Calculated properties

Compound  Symmetry  Case  Functional  Remark  Result
cubic BAs  F-43m, no. 216  tellurium substitutional on arsenic  DD-RSH-CAM  a further charge may be stable; this method missed its lab check  most positive stable charge state 1 e; q_min (lowest stable charge state) 0.00 e
the gas-phase protolysis WOCl4 + CH3CH(CH3)OH → WO(CH3CH(CH3)O)Cl3 + HCl  -  -  transition-state theory with Eckart tunneling on r2SCAN-D4//ωB97X-D3(BJ)  the same calculation in ωB97M-V missed its lab check on rates; overstated, as the saddle lies below the reactants  log10 of the high-pressure-limit rate constant (cm³ molecule⁻¹ s⁻¹) at 100 °C -12.5; log10 of the high-pressure-limit rate constant (cm³ molecule⁻¹ s⁻¹) at 200 °C -13.1; log10 of the high-pressure-limit rate constant (cm³ molecule⁻¹ s⁻¹) at 300 °C -13.4; log10 of the high-pressure-limit rate constant (cm³ molecule⁻¹ s⁻¹) at 400 °C -13.6